DFT results

monoclinic HfO<sub>2</sub>, Sr<sub>Hf</sub>-H<sub>i</sub> complex, total spin moment of 1 μB in the 0 charge state and 0 μB in the -1 charge state
functional: HISS
remark: one charge is never the lowest (negative U); the host also self-traps holes; such barriers missed their lab check, and real ones can be far lower
classical capture barrier from the configuration-coordinate curves (hole capture at charge -1): 0.00 eV
Marcus capture barrier (hole capture at charge -1): 0.01 eV